Computed values

formula	symmetry	case	theory	remark	result	experimental value
Al8PAs3Sb4	Pm	Zn substituting for Al (site 7 of 8), 1 in 16	PET-OMat-S (machine-learned potential)	-	substitution energy 0.53 eV	-
PtTa2Se6	-	Mo substituting for Ta in a sheet, 1 in 6	r2SCAN-L	doubtful	work function 4.94 eV	-
NbGe (niobium germanide)	P213	(001) surface plane, slab thickness = 15.3 Å	OFR2	-	work function 4.07 eV	-
wurtzite InP	P63mc	Mo substituting for In, 1 in 18	PBEsol	-	net spin moment of the cell 1 μB; largest spin moment on one atom 0.541 μB	-
ordered ZnS0.375Se0.375Te0.25	P3m1	Bi_Te center (site 1 of 2), on 1 of 6 sublattice sites	HSE06	-	calculated widest gap near the Fermi level 0.309 eV; calculated gap between filled and empty levels 0.000 eV	-
niobium ditelluride	P63/mmc	isolated sheet, thickness of 3 layers	LDA	-	calculated band gap 0.00 eV	bulk NbTe2 (C2/m): band gap 0 eV (a metal, no gap)
Ag5Al intermetallic	P4/mmm	Al_i× center, 24-site supercell	r²SCAN	-	largest shift of a host atom 0.893 Å	-
vanadium dioxide	Cmcm	(110) surface plane, slab thickness = 9.3 Å	HSE06	-	electron affinity 3.59 eV	-